Calculations on ZnAlSbTe (space group R3m) with PET-OMat-S (machine-learned potential) yield a formation energy of -0.31 eV per atom.

With PBEsol, we obtain for TiAuZnAl (space group Pmmm) (remark: without LO-TO splitting) a highest zone-center phonon of 335 cm⁻¹.

Calculations on gallium arsenate (space group C222₁) with PBEsol yield a calculated smallest direct gap of 3.239 eV.

With PBEsol, we obtain for Ti8Mo2NiPt (space group I4/mmm) (+1.5% biaxial strain in the (100) plane) a lattice constant c of 19.11 Å, a density of 7.418 g/cm³, a mean distance to the nearest neighbour of 2.648 Å, a shortest distance from Ti to its first shell of neighbours of 2.642 Å, a longest distance from Ti to its first shell of neighbours of 3.269 Å and a strain normal to the (100) plane of -1.724 %.

With r2SCAN+D3(BJ), we obtain for Mg4BrClI6 (space group Cm) an electron effective mass of 0.49 electron masses.

With r2SCAN, we obtain for LiAgPb₂Br₆ (space group R3) a density of 5.400 g/cm³, a mean distance to the nearest neighbour of 2.812 Å, a lattice constant a of 7.398 Å, a lattice constant c of 19.63 Å and a mean distance from the Br site to its 4 nearest neighbours of 2.945 Å.

With r2SCAN, we obtain for V₂CGe (space group P6₃/mmc) (at 9 GPa) a phonon-limited resistivity at 300 K of 23.5 μΩ cm. In experiments on V2CGe (P63/mmc) at ambient pressure, the resistivity is 36 μΩ cm (300 K).

Calculations on CsVOBrCl₃ (space group P1) with DD-r2SCANH yield a calculated smallest direct gap of 3.619 eV.

With HSE06, we obtain for RuPd₃ (space group Pm3̄m) a bulk modulus of 216 GPa.

With r2SCAN, we obtain for Mg₃Te₂S (space group Cc) a volume of 29.6 Å³ per atom.

Calculations on LiAg3HfSe4 (space group P-43m) with TM yield an electron effective mass of 0.27 electron masses.

With HSE06, we obtain for lanthanum oxyselenide (space group I4/mmm) a calculated band gap of 3.49 eV.